r2SCAN gives CdGa2Te2Se2 (C2) a mean atomic volume of 29.5 Å^3/atom. HSE06 predicts that Y2BiO3Br3 (P21/m) has a calculated minimum direct band gap of 4.92 eV. r2SCAN+rVV10 predicts that PbCuF4 (P4/mbm) has a highest magnetic moment on any atom of 0.75 Bohr magnetons, a net magnetization of 0.00 T and an E(lowest non-FM order) − E(FM) of -1 meV per magnetic atom. r2SCAN+rVV10 gives Cr2ReO6 (P42/mnm) a total magnetic moment per atom of 0.78 μB/atom. HSE06 predicts that SmErCl6 (P-3) (remark: 4f levels left out) has a calculated electronic band gap of 5.33 eV. r2SCAN+rVV10 predicts that Rb2(OH)2·H2O (P1) has an E_f of -1.37 eV per atom. r2SCAN predicts that Zr2BeSiSb2 (P-4m2) (remark: the magnetic order is undecided) has a highest magnetic moment on any atom of 0.22 Bohr magnetons, a net magnetization of 0.09 T, an absolute spin polarisation at the Fermi level of 3 % and an E(lowest non-FM order) − E(FM) of 1 meV per magnetic atom. r2SCAN gives BiInO3 (Pna21) a total magnetic moment per atom of 0.00 μB/atom.